Simulation summary

At the optB86b-vdW level, a (110) thin film of CaAu2Cd (about 7 Å thick, with In for the outermost Ca) shows a calculated energy band gap of 0.00 eV.
According to HSE06@PBE, a 2D slab of ordered Sn0.5Ge0.5S2 (I41/a, No. 88) (2 layers) has a calculated energy band gap of 2.25 eV.
At the DFT (PBEsol) level, a neutral vacancy on the Mo sublattice (V_Mo) in a sheet of MoSe2 (molybdenum diselenide) (36-atom cell, Se-rich) shows an E_f of 4.13 eV.
At the DFT (PBEsol) level, a substitutional Pb atom (Pb_Sn) in beta-tin (I41/amd, No. 141) (6.25% Pb) shows an a of 5.872 Å, a c of 3.158 Å, a mean distance between the dopant and its 6 nearest neighbours of 3.147 Å and a volumetric strain based on volume per atom of 1.305 %.